Formula & System & Functional & Remark & Result \\
\hline
V_O with added N near the a-Al$_2$O$_3$/a-InGaZnO$_4$ interface & 6.4 Å into the amorphous InGaZnO4 from interface 1 & HISS & one site in one model; a metastable level in HSE06; the glass itself may hold the carrier; includes a wider rearrangement of the stack; its depth differs with its charge; the same calculation in HSE06 missed its lab check & transition level above valence band of amorphous InGaZnO4 (+2/+1) 3.29 eV; transition level above valence band of amorphous InGaZnO4 (+1/0) 3.41 eV \\
V_O + 2 H near the amorphous SiO$_2$/amorphous InGaZnO$_4$ interface, model 2 & 0.5 Å into the amorphous InGaZnO4 from interface 1 & HISS & one site in one model; the glass itself may hold the carrier; includes a wider rearrangement of the stack; the same calculation in HSE06 missed its lab check & transition level above valence band of amorphous InGaZnO4 (+2/0) 3.48 eV \\
V_O with added H near the a-HfO$_2$/a-InGaZnO$_4$ interface & 1.0 Å into the amorphous InGaZnO4 from interface 1 & r2SCAN & one site in one model; a metastable level in HSE06; the glass itself may hold the carrier; the passivant doesn't stay bonded at the defect; includes a wider rearrangement of the stack; its depth differs with its charge; the same calculation in HSE06 missed its lab check & transition level above valence band of amorphous InGaZnO4 (+2/+1) 1.29 eV \\